DFT results

[PBEsol on HSE06 geometries] diamond-cubic germanium, C_Ge–N_Ge pair, at the measured lattice, charge 0, spin 1/2, about C3v symmetry, nucleus: Ge with 4 Ge at 2.45 Å, 7.51 Å from the atom with the most spin, mean of 3 alike: Voronoi atomic spin population ρ = 0.008 electrons
[HSE06 hybrid DFT] monoclinic zirconium(IV) oxide, Al_Zr–Cl_O pair, charge -1, spin 1/2, on the O site with 3 Zr at a mean 2.09 Å, about C1 symmetry, nucleus: Cl with 1 Al at 2.33 Å and 2 Zr at 2.52 to 2.53 Å, part of the defect, 2.52 Å from the atom with the most spin (remark: the isotropic part lacks core polarization; in a test radical the isotropic part was over 25% off the all-electron value): a_iso(³⁵Cl) = -0.47 MHz, anisotropic ³⁵Cl hyperfine parameter b (A∥ = a + 2b) = 0.58 MHz
[r2SCAN+rVV10] hydrogenated amorphous silicon carbide (a-SiC:H, 42 at.% H, Si₄₀C₄₄H₆₀ cell), reaction Si-H + HBr → Si-Br + H2 of one molecule with one Si-H bond, at one 1.49 Å bond picked for a low transition state, with the attacked Si bonded to 1 H and 3 C, and the leaving H to 1 Si, in the product (remark: the glass is a bond-switching model): distance between the attacked Si and the Br of the molecule = 2.26 Å
[ωB97X-D3(BJ)] gaseous Ni(OH)(hfac), name: (hexafluoroacetylacetonato)(hydroxo)nickel: Ni Hirshfeld charge = 0.47 e, OH group charge (Hirshfeld) = -0.22 e, Hirshfeld fragment charge of the 1,1,1,5,5,5-hexafluoropentane-2,4-dionato ligand = -0.25 e, Hirshfeld Nα − Nβ for the Ni atom = 1.64, Hirshfeld spin population on the hydroxo ligand = 0.24, hfac ligand Hirshfeld spin population = 0.12
[rev-vdW-DF2] dissociation of adsorbed NH₃ into adsorbed NH₂ and H on O-precovered Ir(111) (9.7 O atoms per nm²), 1.03 nm² cell (remark: not checked against measurements; the layer rearranges into a higher form than its reference, and a lower one may exist; the search may have missed a lower arrangement of the layer): reaction energy relative to isolated adsorbed species, without coadsorbate interactions = 1.48 eV
[HSE06 hybrid DFT] cubic gallium monoarsenide, N_As–Sn_Ga pair, charge 0, spin 1/2, about C3v symmetry, nucleus: Ga with 1 N at 2.03 Å and 3 As at 2.47 to 2.52 Å, 2.03 Å from the atom with the most spin, mean of 3 alike (remark: the isotropic part lacks core polarization): ⁶⁹Ga principal hyperfine coupling constant (smallest in magnitude) = 26.4 MHz, middle principal value of A(⁶⁹Ga) by magnitude = 26.5 MHz, principal value of A(⁶⁹Ga) with the greatest magnitude = 37.1 MHz
[r2SCAN meta-GGA] V_O–N complex near the Al₂O₃/GaN(0001) interface, 0.8 Å into the amorphous Al2O3 from interface 1, the Ga face, (0001), of GaN against Al2O3 (remark: one site in one model; not checked against measurements): energy released on binding a free N atom, with the defect in charge state +1 both before and after = 4.16 eV, energy released on binding a free N atom, with the defect in charge state 0 both before and after = 5.22 eV, energy gain on capture of a neutral N atom from vacuum (Fermi level at the GaN conduction-band minimum, positive if exothermic) = 6.80 eV
[PBEsol on rescaled r2SCAN geometries] CoSi (P213), free-standing 0.62 nm thick (110) film, 12 atomic layers, both faces Si-terminated and cut 0.58 Å above the next Co/Si layer, with 3.7 F atoms/nm² adsorbed in an ordered layer on the top face (remark: functionals differ widely on its moments): DOS(EF) normalised by the number of atoms in the conductor = 0.626 states/(eV atom)
[r2SCAN meta-GGA] Rh at the Σ19 (116) symmetric tilt grain boundary about [11̄0] in bcc Mo, substituting on the most compressed Mo site, one solute atom per 0.61 nm² (remark: this method missed its lab check): E_seg relative to a substitutional site in bulk Mo (negative if bound) = -1.36 eV
[HSE06 on r2SCAN geometries] melt-quenched amorphous InGaZnO₄ (quench rate 3 K/ps), O atom (bonded to 2 In and 1 Ga at 1.93 to 2.20 Å), defect-free, quenched sample 6 (remark: such values missed their lab check; a learned potential made the glass): ¹⁷O NMR quadrupolar coupling parameter C_Q = 4.05 MHz
[DD-r2SCAN] diamond cubic Si (Fd-3m), As on Si's site next to interstitial N, net spin 0 μB at charge +2 and 1 μB at charge +1 (remark: one charge is never the lowest (negative U); the pair isn't bound at some charges; such values missed their lab check): vertical PL energy, conduction band electron captured by the defect at q = +2 = 0.90 eV, vertical optical transition energy for electron ionization at q = +1 = 1.14 eV, Franck-Condon photoionization energy for hole release from charge +2 = 0.25 eV
[optB88-vdW on rev-vdW-DF2 geometries] pristine Re(0001), ordered monolayer of the amine C12H27N (R-NH2 → RNH2*, R = dodecyl), 5.08 molecules per nm², 1 per cell (remark: this kind of calculation missed its lab check; such changes were mostly too negative; noisy by about 0.05 eV): work function change upon coating = -3.05 eV
[rev-vdW-DF2] AlH2(N(CH3)2) adsorbed on Al-terminated D023-ZrAl3(110) (remark: this method missed its lab check on binding energies): adsorption Gibbs free energy ΔG_ads(T, p) at T = 200 °C and p = 10 Pa, harmonic approximation = -1.13 eV, adsorption Gibbs free energy ΔG_ads(T, p) at T = 300 °C and p = 10 Pa, harmonic approximation = -0.85 eV, adsorption Gibbs free energy ΔG_ads(T, p) at T = 400 °C and p = 10 Pa, harmonic approximation = -0.57 eV
[rev-vdW-DF2] H₂ adsorbed on the Si-terminated NiSi₂(111) surface precovered with 15.6 Si atoms/nm², 1.15 nm² cell (remark: this method missed its lab check on clean surfaces): adsorption energy (negative values indicate binding) = -0.04 eV, coverage-induced change in adsorption energy from the clean surface (positive if weaker) = 0.01 eV
[LAK on r2SCAN geometries] a-InGaZnO (In:Ga:Zn = 2:1:3), H atom (of a hydroxyl; nearest O at 0.985 and 1.61 Å; its O has Zn at 2.05 Å (which has 5 O), Zn at 2.06 Å (5 O), In at 2.21 Å (6 O)) at interstitial H (charge -1; as a hydroxyl; nearest metals In at 2.3 Å, In at 2.5 Å, Zn at 2.5 Å, Zn at 2.6 Å and Zn at 2.7 Å) (remark: such values missed their lab check, which had only other elements; a learned potential made the glass; metals trap two of the electrons, and in HSE06 such forms are almost never as stable as charge +1): ²H C_Q = 0.212 MHz, asymmetry parameter η of the electric field gradient tensor = 0.06
[ωB97M-V/SMD//B3LYP-D4] third intermediate in the aqueous cleavage of the Ga-O bond of Ga(OH)2(H2O)-OSi(OH)3 (a cluster model of a silicate of Ga) by H3PO4, 3 further explicit waters, etchant at 1 mol/L, a path on which the metal first binds the new group; at this point: with the bond whole and a new group other than water on the metal: Wiberg bond order (WBO) of the gallium–oxygen bond to the leaving group = 0.34, IAO atomic charge at the Ga centre = 1.30 e, q_IAO(leaving O) = -0.86 e
[rev-vdW-DF2] adatom of F on free-standing puckered monolayer GeSe (remark: a carrier spreads over the cell; one charge is never the lowest in HSE06 (negative U); its spin or shape changed in this method; such values missed their lab check): (0/+1) charge transition level above the VBM = -0.20 eV, (0/+1) charge transition level below the CBM = 1.38 eV, CTL (+1/0) w.r.t. vacuum = -4.91 eV, (−1/0) charge transition level above the VBM = 0.34 eV, (−1/0) charge transition level below the CBM = 0.85 eV, CTL (0/-1) w.r.t. vacuum = -4.37 eV
[r2SCAN+rVV10] α-cristobalite SiO₂(101) with a single-silanol density of 4.9 nm⁻², reaction O-Al(OiPr)2* + H2O → O-Al(OH)(OiPr)* + iPrOH (co-reactant's ligand exchange; following O-H* + Al(OiPr)3 → O-Al(OiPr)2* + iPrOH; the grafted Al is bonded to one O and one OH of the surface), 1.63 nm² cell: highest occupied level of the slab relative to the vacuum level before the reaction = -6.77 eV, slab ε_LUMO referenced to the vacuum level (before reaction) = -1.23 eV, outward dipole change Δμ per cell (TS − initial surface) = 0.02 e Å
[HSE06 ΔSCF on r2SCAN geometries] monoclinic gallium sesquioxide, Zr_Ga–Oᵢ pair, charge +1, on the Ga site with 6 O at 1.94 to 2.07 Å and the O site with 3 Ga at 1.84 to 1.94 Å, atom: Zr with 7 O at 2.04 to 2.21 Å, part of the defect (remark: such values missed their lab check, which had only other elements): Zr 3d BE shift referenced to the zirconium-on-gallium defect with charge +1 = -0.04 eV
[r2SCAN meta-GGA] cubic yttrium sesquioxide (Ia3̄), interstitial C (Cᵢ) diffusion, path: the lowest for long-range travel along one line, charge -2 (remark: not checked against measurements): barrier height for migration = 1.51 eV
[r2SCAN+rVV10] pristine Cu(111), C atom (bonded to 3 H and N; one of 8 alike) of intact adsorbed Sn(NMe2)4, coverage 0.67 per nm² (remark: partly dissociated, with a bond stretched by over 18%; at best metastable, as a reacted form is lower): minimum C–H bond length = 1.09 Å, length of the longest carbon–hydrogen bond = 1.10 Å, C–N bond length = 1.45 Å, height above the topmost non-hydrogen atom of the adsorbate-free surface = 5.0 Å
[r2SCAN + T-matrix and Boltzmann transport] zinc-blende carborundum, Cu_C, neutral, 3 unpaired electrons, 1e20 defects/cm³, 300 K, relaxation-time approximation (remark: this method missed its lab check; leaves out scattering by the defect's spin or reorientation; may not be converged in the phonon mesh): phonon frequency f_50 at 50% of the accumulated κph = 2.0 THz, cutoff phonon mean free path for 50% accumulation of κ_lat = 2500 nm
[rev-vdW-DF2] Ni(CH₂CHCH₂)₂ adsorbate on the NiSi(111) slab with mixed Ni–Si termination and a pre-existing adlayer of 1.7 CH₂CHCH₂ units per nm², 1.16 nm² cell (remark: this method missed its lab check on clean surfaces; the layer rearranges into a higher form than its reference, and a lower one may exist; it binds differently on the clean surface): coverage-induced change in adsorption energy from the clean surface (positive if weaker) = 1.07 eV
[HSE06 on r2SCAN geometries] a-InGaZnO (In:Ga:Zn = 10:1:1), In atom (bonded to 5 O; 3.75 Å from the defect) at interstitial H (charge +1; as a hydroxyl; nearest metals In at 2.6 Å, In at 2.6 Å, Zn at 2.7 Å, In at 2.8 Å and In at 3.3 Å) (remark: such values missed their lab check, which had only other elements; a learned potential made the glass): nuclear quadrupole interaction constant C_Q(¹¹⁵In) = 116 MHz